Relaxed structures from a DFT study of AlH2 adsorbed on Al-terminated Ni2Al3(10-11)

They can include metastable forms and reference structures, such as a clean host or a free molecule. Learned potentials proposed many of the starting structures, and made any amorphous part.

A slab (Al61H2Ni30), relaxed in rev-vdW-DF2 with the first 50 atoms held:
93
Lattice="11.7163 0 0 -5.5533 10.3166 0 0 0 25" pbc="T T F"
Al 5.361 1.13 6
Al 1.908 3.193 6
Al -1.546 5.256 6
Al 6.716 7.32 6
Al 3.262 9.383 6
Al 2.685 0.572 6.107
Al 8.154 1.882 6.054
Al -0.769 2.635 6.107
Al 4.7 3.946 6.054
Al 7.493 4.698 6.107
Al 1.246 6.009 6.054
Al 4.039 6.762 6.107
Al -2.208 8.072 6.054
Al 0.585 8.825 6.107
Al 6.055 10.136 6.054
Ni 9.837 0.777 7.418
Ni 6.383 2.841 7.418
Ni 2.929 4.904 7.418
Ni -0.524 6.967 7.418
Ni -3.978 9.031 7.418
Ni 7.162 0.221 7.528
Ni 3.708 2.284 7.528
Ni 0.254 4.348 7.528
Ni -3.2 6.411 7.528
Ni 5.063 8.474 7.528
Al 2.598 0.427 8.839
Al -0.856 2.49 8.839
Al 7.407 4.553 8.839
Al 3.953 6.617 8.839
Al 0.499 8.68 8.839
Al 5.391 1.179 8.892
Al 8.184 1.932 8.946
Al 1.937 3.243 8.892
Al 4.73 3.995 8.946
Al -1.517 5.306 8.892
Al 1.276 6.059 8.946
Al 6.746 7.369 8.892
Al -2.178 8.122 8.946
Al 3.292 9.433 8.892
Al 6.085 10.185 8.946
Ni 7.074 0.074 10.257
Ni 3.62 2.138 10.257
Ni 0.166 4.201 10.257
Ni -3.287 6.264 10.257
Ni 4.975 8.328 10.257
Ni 0.945 1.582 10.366
Ni 9.207 3.645 10.366
Ni 5.753 5.708 10.366
Ni 2.299 7.771 10.366
Ni -1.155 9.835 10.366
Al 4.665 3.853 11.639
Al 1.192 5.924 11.64
Al -2.256 7.984 11.64
Al 5.99 10.06 11.639
Al 2.604 0.44 11.698
Al 8.095 1.783 11.671
Al -0.841 2.506 11.709
Al 7.414 4.573 11.709
Al 3.962 6.628 11.698
Al 0.525 8.724 11.738
Al 5.406 1.213 11.802
Al 1.969 3.284 11.764
Al -1.496 5.341 11.765
Al 6.767 7.416 11.764
Al 3.314 9.462 11.802
Ni 0.857 1.399 13.186
Ni 9.106 3.476 13.182
Ni 5.634 5.545 13.185
Ni 2.183 7.587 13.165
Ni -1.261 9.645 13.165
Ni 9.873 0.875 13.251
Ni 6.452 2.918 13.251
Ni 2.99 4.979 13.268
Ni -0.488 7.028 13.256
Ni -3.941 9.12 13.268
Al 2.752 0.637 14.446
Al 4.564 3.657 14.407
Al 1.097 5.741 14.419
Al 4.065 6.852 14.446
Al -2.372 7.814 14.419
Al 5.866 9.878 14.407
Al 5.382 1.085 14.541
Al -0.726 2.679 14.47
Al 1.905 3.171 14.46
Al 7.511 4.757 14.47
Al -1.561 5.232 14.474
Al 6.698 7.307 14.46
Al 0.562 8.786 14.534
Al 3.212 9.38 14.541
Al 8.097 1.786 14.583
H 8.024 1.664 16.292
Al 7.098 0.115 16.41
H 1.454 10.278 17.993

A slab (Al61H2Ni30), relaxed in rev-vdW-DF2 with the first 50 atoms held:
93
Lattice="11.7163 0 0 -5.5533 10.3166 0 0 0 25" pbc="T T F"
Al 5.361 1.13 6
Al 1.908 3.193 6
Al -1.546 5.256 6
Al 6.716 7.32 6
Al 3.262 9.383 6
Al 2.685 0.572 6.107
Al 8.154 1.882 6.054
Al -0.769 2.635 6.107
Al 4.7 3.946 6.054
Al 7.493 4.698 6.107
Al 1.246 6.009 6.054
Al 4.039 6.762 6.107
Al -2.208 8.072 6.054
Al 0.585 8.825 6.107
Al 6.055 10.136 6.054
Ni 9.837 0.777 7.418
Ni 6.383 2.841 7.418
Ni 2.929 4.904 7.418
Ni -0.524 6.967 7.418
Ni -3.978 9.031 7.418
Ni 7.162 0.221 7.528
Ni 3.708 2.284 7.528
Ni 0.254 4.348 7.528
Ni -3.2 6.411 7.528
Ni 5.063 8.474 7.528
Al 2.598 0.427 8.839
Al -0.856 2.49 8.839
Al 7.407 4.553 8.839
Al 3.953 6.617 8.839
Al 0.499 8.68 8.839
Al 5.391 1.179 8.892
Al 8.184 1.932 8.946
Al 1.937 3.243 8.892
Al 4.73 3.995 8.946
Al -1.517 5.306 8.892
Al 1.276 6.059 8.946
Al 6.746 7.369 8.892
Al -2.178 8.122 8.946
Al 3.292 9.433 8.892
Al 6.085 10.185 8.946
Ni 7.074 0.074 10.257
Ni 3.62 2.138 10.257
Ni 0.166 4.201 10.257
Ni -3.287 6.264 10.257
Ni 4.975 8.328 10.257
Ni 0.945 1.582 10.366
Ni 9.207 3.645 10.366
Ni 5.753 5.708 10.366
Ni 2.299 7.771 10.366
Ni -1.155 9.835 10.366
Al 1.195 5.921 11.63
Al -2.258 7.987 11.648
Al 5.998 10.058 11.635
Al 2.612 0.452 11.714
Al 8.089 1.791 11.684
Al -0.849 2.509 11.705
Al 4.659 3.838 11.68
Al 7.423 4.575 11.742
Al 3.964 6.639 11.694
Al 0.511 8.697 11.707
Al 5.421 1.218 11.785
Al 1.958 3.282 11.772
Al -1.493 5.343 11.767
Al 6.768 7.421 11.753
Al 3.32 9.47 11.763
Ni 5.652 5.562 13.133
Ni 0.833 1.397 13.184
Ni 9.103 3.476 13.191
Ni 2.981 4.994 13.248
Ni 2.186 7.567 13.168
Ni -1.26 9.655 13.216
Ni 9.884 0.867 13.266
Ni 6.43 2.89 13.324
Ni -0.475 7.048 13.265
Ni -3.934 9.119 13.259
Al 1.069 5.691 14.397
Al 4.084 6.847 14.442
Al 6.719 7.295 14.441
Al -2.364 7.821 14.433
Al 5.87 9.852 14.408
Al 2.692 0.61 14.483
Al 5.321 1.106 14.535
Al -0.705 2.723 14.452
Al 1.974 3.141 14.479
Al 4.591 3.865 14.535
Al -1.591 5.252 14.459
Al 0.642 8.873 14.453
Al 3.21 9.379 14.458
Al 8.094 1.683 14.561
Al 7.483 4.752 14.55
H 5.538 1.379 16.294
H 7.884 2.015 16.273
Al 6.365 2.931 16.294

A slab (Al61H2Ni30), relaxed in rev-vdW-DF2 with the first 50 atoms held:
93
Lattice="11.7163 0 0 -5.5533 10.3166 0 0 0 25" pbc="T T F"
Al 5.361 1.13 6
Al 1.908 3.193 6
Al -1.546 5.256 6
Al 6.716 7.32 6
Al 3.262 9.383 6
Al 2.685 0.572 6.107
Al 8.154 1.882 6.054
Al -0.769 2.635 6.107
Al 4.7 3.946 6.054
Al 7.493 4.698 6.107
Al 1.246 6.009 6.054
Al 4.039 6.762 6.107
Al -2.208 8.072 6.054
Al 0.585 8.825 6.107
Al 6.055 10.136 6.054
Ni 9.837 0.777 7.418
Ni 6.383 2.841 7.418
Ni 2.929 4.904 7.418
Ni -0.524 6.967 7.418
Ni -3.978 9.031 7.418
Ni 7.162 0.221 7.528
Ni 3.708 2.284 7.528
Ni 0.254 4.348 7.528
Ni -3.2 6.411 7.528
Ni 5.063 8.474 7.528
Al 2.598 0.427 8.839
Al -0.856 2.49 8.839
Al 7.407 4.553 8.839
Al 3.953 6.617 8.839
Al 0.499 8.68 8.839
Al 5.391 1.179 8.892
Al 8.184 1.932 8.946
Al 1.937 3.243 8.892
Al 4.73 3.995 8.946
Al -1.517 5.306 8.892
Al 1.276 6.059 8.946
Al 6.746 7.369 8.892
Al -2.178 8.122 8.946
Al 3.292 9.433 8.892
Al 6.085 10.185 8.946
Ni 7.074 0.074 10.257
Ni 3.62 2.138 10.257
Ni 0.166 4.201 10.257
Ni -3.287 6.264 10.257
Ni 4.975 8.328 10.257
Ni 0.945 1.582 10.366
Ni 9.207 3.645 10.366
Ni 5.753 5.708 10.366
Ni 2.299 7.771 10.366
Ni -1.155 9.835 10.366
Al 8.096 1.807 11.637
Al -2.25 7.992 11.638
Al 6.005 10.048 11.637
Al 2.617 0.457 11.717
Al -0.845 2.514 11.708
Al 4.639 3.855 11.683
Al 7.417 4.577 11.711
Al 1.199 5.912 11.678
Al 3.96 6.63 11.721
Al 0.519 8.704 11.72
Al 5.419 1.22 11.764
Al 1.964 3.292 11.76
Al -1.497 5.347 11.765
Al 6.785 7.41 11.752
Al 3.311 9.485 11.754
Ni 0.818 1.374 13.186
Ni 9.092 3.459 13.186
Ni 5.657 5.539 13.18
Ni 2.196 7.595 13.2
Ni -1.263 9.652 13.2
Ni 9.884 0.872 13.262
Ni 6.415 2.934 13.277
Ni 2.99 4.989 13.306
Ni -0.472 7.049 13.264
Ni -3.916 9.12 13.26
Al 7.976 1.618 14.41
Al 1.885 3.152 14.434
Al 6.744 7.293 14.435
Al -2.358 7.799 14.416
Al 3.231 9.386 14.441
Al 5.867 9.819 14.407
Al 2.717 0.643 14.474
Al 5.318 1.138 14.461
Al -0.725 2.715 14.458
Al 7.535 4.76 14.468
Al -1.544 5.226 14.461
Al 1.078 5.791 14.529
Al 4.103 6.844 14.515
Al 0.621 8.892 14.482
Al 4.607 3.762 14.582
H 3.884 6.5 16.193
H 4.33 4.106 16.311
Al 2.859 5.07 16.35

A slab (Al61H2Ni30), relaxed in rev-vdW-DF2 with the first 50 atoms held:
93
Lattice="11.7163 0 0 -5.5533 10.3166 0 0 0 25" pbc="T T F"
Al 5.361 1.13 6
Al 1.908 3.193 6
Al -1.546 5.256 6
Al 6.716 7.32 6
Al 3.262 9.383 6
Al 2.685 0.572 6.107
Al 8.154 1.882 6.054
Al -0.769 2.635 6.107
Al 4.7 3.946 6.054
Al 7.493 4.698 6.107
Al 1.246 6.009 6.054
Al 4.039 6.762 6.107
Al -2.208 8.072 6.054
Al 0.585 8.825 6.107
Al 6.055 10.136 6.054
Ni 9.837 0.777 7.418
Ni 6.383 2.841 7.418
Ni 2.929 4.904 7.418
Ni -0.524 6.967 7.418
Ni -3.978 9.031 7.418
Ni 7.162 0.221 7.528
Ni 3.708 2.284 7.528
Ni 0.254 4.348 7.528
Ni -3.2 6.411 7.528
Ni 5.063 8.474 7.528
Al 2.598 0.427 8.839
Al -0.856 2.49 8.839
Al 7.407 4.553 8.839
Al 3.953 6.617 8.839
Al 0.499 8.68 8.839
Al 5.391 1.179 8.892
Al 8.184 1.932 8.946
Al 1.937 3.243 8.892
Al 4.73 3.995 8.946
Al -1.517 5.306 8.892
Al 1.276 6.059 8.946
Al 6.746 7.369 8.892
Al -2.178 8.122 8.946
Al 3.292 9.433 8.892
Al 6.085 10.185 8.946
Ni 7.074 0.074 10.257
Ni 3.62 2.138 10.257
Ni 0.166 4.201 10.257
Ni -3.287 6.264 10.257
Ni 4.975 8.328 10.257
Ni 0.945 1.582 10.366
Ni 9.207 3.645 10.366
Ni 5.753 5.708 10.366
Ni 2.299 7.771 10.366
Ni -1.155 9.835 10.366
Al 4.655 3.858 11.644
Al 1.193 5.924 11.628
Al -2.253 7.988 11.644
Al 5.998 10.054 11.635
Al 2.606 0.443 11.705
Al 8.094 1.782 11.694
Al -0.845 2.506 11.697
Al 7.412 4.566 11.709
Al 3.964 6.637 11.701
Al 5.417 1.227 11.775
Al 1.961 3.285 11.763
Al -1.496 5.34 11.763
Al 6.772 7.412 11.758
Al 0.533 8.735 11.761
Al 3.32 9.471 11.768
Ni 9.881 0.875 13.229
Ni 0.838 1.396 13.181
Ni 9.106 3.474 13.194
Ni 5.641 5.549 13.176
Ni 2.18 7.579 13.162
Ni -1.248 9.66 13.201
Ni 6.441 2.908 13.266
Ni 2.989 4.981 13.254
Ni -0.489 7.027 13.25
Ni -3.949 9.111 13.255
Al 4.581 3.718 14.429
Al 1.084 5.712 14.401
Al -2.368 7.828 14.425
Al 5.859 9.879 14.41
Al 2.704 0.598 14.458
Al 5.327 1.138 14.545
Al -0.711 2.705 14.451
Al 1.94 3.151 14.464
Al 7.505 4.751 14.47
Al -1.575 5.243 14.464
Al 4.051 6.846 14.457
Al 6.69 7.311 14.455
Al 3.202 9.395 14.472
Al 8.103 1.763 14.6
Al 0.556 8.718 14.595
H 5.492 0.986 16.267
Al 7.023 0.115 16.401
H 1.728 10.314 17.968
